argyrodite-type Ag8SiS6 (Pna21, no. 33) by DFT-r2SCAN -> average Bader charge of Ag 0.40 e, average Bader charge of Si 2.67 e, average Bader charge of S -0.98 e
PbTh(AsO4)2 (C2/m, no. 12) by DFT-r2SCAN -> average Bader charge of Pb 1.56 e, average Bader charge of Th 2.90 e, average Bader charge of As 2.83 e, average Bader charge of O -1.26 e
CuIn5 intermetallic (I4/mcm, no. 140) by DFT-r2SCAN -> average Bader charge of Cu -0.32 e, average Bader charge of In 0.06 e
Ta4GeC2N (P-6m2, no. 187) by DFT-r2SCAN -> average Bader charge of Ta 1.70 e, average Bader charge of Ge -0.97 e, average Bader charge of C -2.06 e, average Bader charge of N -1.73 e
hafnium niobium aluminum carbide HfNb3Al2C2 (P3m1, no. 156) by DFT-r2SCAN -> average Bader charge of Hf 1.49 e, average Bader charge of Nb 1.07 e, average Bader charge of Al -0.42 e, average Bader charge of C -1.93 e
strontium lanthanum copper silicide SrLaCuSi3 (Fmmm, no. 69) by DFT-r2SCAN -> average Bader charge of Sr 1.35 e, average Bader charge of La 1.45 e, average Bader charge of Cu -0.54 e, average Bader charge of Si -0.75 e
Y4CoAt5 (C2/m, no. 12) by r²SCAN+rVV10 -> average Bader charge of Y 1.56 e, average Bader charge of Co -2.63 e, average Bader charge of At -0.72 e
Ba2RhZn intermetallic (P63/mmc, no. 194) by r²SCAN+rVV10 -> average Bader charge of Ba 0.79 e, average Bader charge of Rh -1.33 e, average Bader charge of Zn -0.26 e
Ir7Pt (Fm-3m) by DFT-r2SCAN -> average Bader charge of Ir 0.02 e, average Bader charge of Pt -0.11 e
LaAuBi (R-3m) by r²SCAN+rVV10 -> average Bader charge of La 1.60 e, average Bader charge of Au -0.96 e, average Bader charge of Bi -0.63 e
Ti4CoNi intermetallic (P4/mcc, no. 124) by DFT-r2SCAN -> average Bader charge of Ti 0.90 e, average Bader charge of Co -1.93 e, average Bader charge of Ni -1.66 e
AuSn (Fddd) by DFT-r2SCAN -> average Bader charge of Au -0.74 e, average Bader charge of Sn 0.74 e
francium lead fluoride Fr6PbF8 (R-3, no. 148) by DFT-r2SCAN -> average Bader charge of Fr 0.90 e, average Bader charge of Pb 1.53 e, average Bader charge of F -0.87 e
manganese selenogallate (P-42m, no. 111) by r²SCAN+rVV10 -> average Bader charge of Mn 1.11 e, average Bader charge of Ga 1.08 e, average Bader charge of Se -0.82 e
Ac2Ta2O7Cl2 (C2/m, no. 12) by DFT-r2SCAN -> average Bader charge of Ac 2.31 e, average Bader charge of Ta 3.01 e, average Bader charge of O -1.30 e, average Bader charge of Cl -0.77 e
calcium indium nitride Ca9In3N2 (P-3m1, no. 164) by DFT-r2SCAN -> average Bader charge of Ca 1.29 e, average Bader charge of In -2.33 e, average Bader charge of N -2.06 e
cesium sodium molybdenum fluoride Cs2NaMoF6 (Fm-3m, no. 225) by r²SCAN+U -> average Bader charge of Cs 0.92 e, average Bader charge of Na 0.91 e, average Bader charge of Mo 2.14 e, average Bader charge of F -0.81 e
calcium nickel germanide Ca4Ni4Ge3 (Cmcm, no. 63) by DFT-r2SCAN -> average Bader charge of Ca 1.34 e, average Bader charge of Ni -0.60 e, average Bader charge of Ge -0.98 e
Li4MnCr3(PO4)4 (Pm, no. 6) by r²SCAN+U -> average Bader charge of Li 0.91 e, average Bader charge of Mn 1.60 e, average Bader charge of Cr 1.55 e, average Bader charge of P 3.86 e, average Bader charge of O -1.58 e
dicalcium silicide (P63/mmc, no. 194) by DFT-r2SCAN -> average Bader charge of Ca 1.28 e, average Bader charge of Si -2.55 e
YAu2GaAl intermetallic (P4/nmm, no. 129) by DFT-r2SCAN -> average Bader charge of Y 1.79 e, average Bader charge of Au -1.92 e, average Bader charge of Ga 0.31 e, average Bader charge of Al 1.74 e
potassium tin selenide K4Sn3Se8 (Ccce, no. 68) by r²SCAN+rVV10 -> average Bader charge of K 0.81 e, average Bader charge of Sn 1.27 e, average Bader charge of Se -0.88 e
ZnGa12Al6 intermetallic (R-3, no. 148) by DFT-r2SCAN -> average Bader charge of Zn -0.27 e, average Bader charge of Ga -0.31 e, average Bader charge of Al 0.67 e
LaPd2Au2Zn intermetallic (Cmmm, no. 65) by DFT-r2SCAN -> average Bader charge of La 1.71 e, average Bader charge of Pd -0.41 e, average Bader charge of Au -0.65 e, average Bader charge of Zn 0.41 e
TaPd5Ag2 (I4/mmm) by DFT-r2SCAN -> average Bader charge of Ta 1.65 e, average Bader charge of Pd -0.35 e, average Bader charge of Ag 0.06 e
calcium bismuth oxide CaBi2O4 (R-3m, no. 166) by r²SCAN+rVV10 -> average Bader charge of Ca 1.65 e, average Bader charge of Bi 1.74 e, average Bader charge of O -1.28 e
FrAsBrF3 (C2/m, no. 12) by DFT-r2SCAN -> average Bader charge of Fr 0.93 e, average Bader charge of As 1.95 e, average Bader charge of Br -0.71 e, average Bader charge of F -0.73 e
PbIn2GaBr5 (Cmc21) by r²SCAN+rVV10 -> average Bader charge of Pb 1.15 e, average Bader charge of In 0.71 e, average Bader charge of Ga 0.65 e, average Bader charge of Br -0.64 e
potassium sodium cobalt oxide KNaCoO3 (C2/c, no. 15) by r²SCAN+U -> average Bader charge of K 0.84 e, average Bader charge of Na 0.87 e, average Bader charge of Co 1.65 e, average Bader charge of O -1.12 e
C12H16N6O20Zn (P-1, no. 2) by r²SCAN+rVV10 -> average Bader charge of Zn 1.45 e, average Bader charge of C 0.34 e, average Bader charge of O -0.79 e, average Bader charge of N 0.33 e, average Bader charge of H 0.52 e
La2Zn3InAl4 intermetallic (P-4m2, no. 115) by DFT-r2SCAN -> average Bader charge of La 1.38 e, average Bader charge of Zn -1.30 e, average Bader charge of In -1.04 e, average Bader charge of Al 0.55 e
Ti5VMn4 intermetallic (P4/mmm, no. 123) by DFT-r2SCAN -> average Bader charge of Ti 0.99 e, average Bader charge of V -0.60 e, average Bader charge of Mn -1.08 e